Computed values

DFT-PBEsol gives Ir4PdAuZn6 (I4/mmm) (-1% uniaxial strain along [001]) a volume of 14 Å3/atom. DFT-r2SCAN gives Ca2Co4B4ON (Cmmm) (+2.4% uniaxial strain along [100], other dimensions held) a lowest ω_opt(Γ) (< 0 if imaginary) of 167.1 cm^-1. HSE06+BSE gives T-yttrium niobate a lowest direct exciton binding energy of 0.952 eV, an excitation energy of the lowest-lying bright excitonic state of 4.897 eV and a n_BSE(589 nm) of 2.202. DFT-PBEsol gives CsAuICl (Cm) (remark: without LO-TO splitting) a maximum zone-center phonon frequency (no LO-TO splitting) of 324 cm^-1. SCAN predicts that BaPdGe₃ (I4mm) (pressure: 0.5 GPa) has a density of states within about 0.2 eV of the Fermi energy of 0.366 states/eV per atom. MACE-MPA-0 (machine-learned potential) predicts that perovskite YRuO₃ (biaxially strained by +0.8% in the (010) plane) (remark: without LO-TO splitting) has a maximum zone-center phonon frequency (no LO-TO splitting) of 517 cm^-1. PET-MAD-S 1.6 (machine-learned potential) gives TiRh₄ (I4/m) a shear modulus (VRH average) of 102.7 GPa, a VRH Young's modulus of 265.0 GPa, a second-order elastic constant C11 of 323.2 GPa, a second-order elastic constant C12 of 144.2 GPa, a second-order elastic constant C13 of 166.8 GPa and a second-order elastic constant C33 of 295.2 GPa. DFT (LDA) predicts that Rh₃Cu (P4/mmm) has a density of states within about 0.2 eV of the Fermi energy of 1.051 states/eV per atom. rVV10 gives InSbSeTe2 (C2/m) a volume of 31 Å3/atom. DFT-HSE06 predicts that Sr₂CAs₂ClBr (Cm) has a lowest ω_opt(Γ) (< 0 if imaginary) of 33.89 cm^-1. rVV10 gives Y₄Se₃SCl₄ (Fmm2) (+1.5% [100]/[001] shear strain) a strain energy of 0.123 meV/atom and a shear stress σs of 0.093 GPa. DFT (LDA) gives Zr₃CN₂ (Immm) a density of states within about 0.2 eV of the Fermi energy of 0.292 states/eV per atom. LDA (VWN) gives TaW₃Ru₂ (Cmm2) a density of states within about 0.2 eV of the Fermi energy of 0.981 states/eV per atom. DFT-r2SCAN gives Cu₂GaBiO₆ (R3) a volume of 11 Å3/atom. LDA (VWN) predicts that TiNbTa4 (F-43m) (on the lattice of TiNbCr4) has a density of states within about 0.2 eV of the Fermi energy of 0.854 states/eV per atom. DFT-PBEsol predicts that KBTiO₄ (I4̄) has a volume of 15 Å3/atom. HISS gives ordered Zr₀.₅Ti₀.₅MoN (Pm) a density of states within about 0.2 eV of the Fermi energy of 0.428 states/eV per atom. DFT-r2SCAN gives InGaPSb (P3m1) (-1% biaxial strain in the (0001) plane) a cell parameter a of 4.182 Å, a lattice parameter c of 7.123 Å, a density ρ of 5.191 g/cm^3, a mean nearest-neighbor separation of 2.553 Å, a minimum first-shell distance around In of 2.549 Å and a longest In bond length in the first coordination shell of 2.721 Å. DFT-r2SCAN predicts that TiNb₅ (Cmmm) (pressure: 5 GPa) has a density of states within about 0.2 eV of the Fermi energy of 1.429 states/eV per atom. DFT-HSE06 gives WTe₃Se₈ (R3̄m) a calculated bandgap energy of 0.0 eV. MACE-MPA-0 (machine-learned potential) gives Ta₆O (C2/m) (pressure: 10 GPa) (remark: without LO-TO splitting) a maximum zone-center phonon frequency (no LO-TO splitting) of 565 cm^-1. rev-vdW-DF2 predicts that NaTlS (P4/nmm) has a calculated lowest direct bandgap of 1.353 eV. DFT-PBEsol predicts that HgHfCl₆ (R3̄) (+1.5% uniaxial strain parallel to [0001]) (remark: without LO-TO splitting) has a maximum zone-center phonon frequency (no LO-TO splitting) of 334 cm^-1. GFN1-xTB (tight binding) predicts that h-boron nitride (-0.75% uniaxial strain parallel to [11̄00]) has a lowest ω_opt(Γ) (< 0 if imaginary) of 10.13 cm^-1.